First-principles data

Within rVV10, a nanosheet of MnPSe4 [C2/m] (2L) is found to have a net spin moment of 0.4 μB/atom.

Within HSE06 hybrid DFT, Mn5ZnGa4 [P4/mmm] is found to have a net spin moment of 1.9 μB/atom.

The (11-20) face of RbMgCrBr6 [P312] (10.0-Å-thick slab) was studied in r2SCAN meta-GGA, where its net spin moment equals 0.3 μB/atom.

The (010) face of WVO4 [Pbcn] (5.5-Å-thick slab) was studied in HSE06 hybrid DFT (remark: not the ground state), where its net spin moment equals 0.5 μB/atom.

The (0001) face of MnFe3 [P63/mmc] (3.9-Å-thick slab) was studied in HSE06 hybrid DFT, where its net spin moment equals 3.3 μB/atom.

Within HSE06 hybrid DFT, the (110) face of ScTa4Fe5 [P4/mmm] (4.3-Å-thick slab) is found to have a net spin moment of 0.6 μB/atom.

Within vdW-DF-C09, the (11-20) face of RhCo3Ni2 [P3m1] (6.3-Å-thick slab) is found to have a net spin moment of 1.2 μB/atom.

Within DFT (PBEsol), the (100) face of CsCuF3 [P4/mbm] (9.7-Å-thick slab) is found to have a net spin moment of 0.0 μB/atom.

Within DFT-LDA, the (100) face of NpAs2 [P4/nmm] (3.9-Å-thick slab) is found to have a net spin moment of 1.0 μB/atom.

The (100) surface of Mn3Ga2Al [Cmmm] (5.7 Å film) was studied in HISS, where its net spin moment equals 1.9 μB/atom.

Within r2SCAN+D3(BJ)-ATM, SrRh2O6 [P-31m] is found to have a net spin moment of 0.4 μB/atom.

The (110) surface of TaMnRuGa [F-43m] (6.4 Å film) was studied in DFT (PBEsol), where its net spin moment equals 0.5 μB/atom.

Within DFT-LDA, the (100) face of UAsS [P4/nmm] (7.6-Å-thick slab) is found to have a net spin moment of 0.6 μB/atom.

The (0001) face of Mn3N2 [R-3c] (9.1-Å-thick slab) was studied in DFT (PBEsol), where its net spin moment equals 0.9 μB/atom.

Within PBEsol+SOC, a slab model of the (001) surface of Fe2Pd6Ag (roughly 8 angstroms thick, using the ordered phase's crystallographic axes) is found to have a net spin moment of 1.0 μB/atom.

Within r2SCAN meta-GGA, the (110) face of Ba2PoMnO6 [Fm-3m] (8.7-Å-thick slab) (remark: not the ground state) is found to have a net spin moment of 0.3 μB/atom.

CdNiF4 [Cmmm] was studied in r2SCAN meta-GGA, where its net spin moment equals 0.3 μB/atom.

Within DFT (PBEsol), IrFe4Ru4 [I4/mmm] is found to have a net spin moment of 0.6 μB/atom.

Within r2SCAN meta-GGA, FeAl2Cd4 [C2/m] is found to have a net spin moment of 0.3 μB/atom.

Within DFT (PBEsol), the (110) face of MnFe2CoNi2 [P4mm] (3.5-Å-thick slab) is found to have a net spin moment of 2.1 μB/atom.

Fe16IrAu [C2/m] was studied in r2SCAN meta-GGA, where its net spin moment equals 2.4 μB/atom.

The (100) face of BaFe2Se4 [I4/m] (11.5-Å-thick slab) was studied in sX-LDA, where its net spin moment equals 1.4 μB/atom.

Fe2Pt4Pd3 [C2/m] was studied in r2SCAN meta-GGA, where its net spin moment equals 1.0 μB/atom.

Within r2SCAN meta-GGA, the (110) face of MgNbCo2 [Fm-3m] (6.3-Å-thick slab) is found to have a net spin moment of 0.4 μB/atom.